Task: estimate the r2SCAN meta-GGA result for Mo₂N [R3̄m].
Answer: Im ε_inter at ħω = 0.5 eV 12, Im ε_inter at ħω = 0.75 eV 16, Im ε_inter at ħω = 1 eV 28, Im ε_inter at ħω = 1.25 eV 34, Im ε_inter at ħω = 1.5 eV 35 and Im ε_inter at ħω = 2 eV 22

Q: What does r2SCAN meta-GGA give for NbCuAl [Amm2]?
A: The Im ε_inter at ħω = 3 eV is 14 and the Im ε_inter at ħω = 5 eV is 10.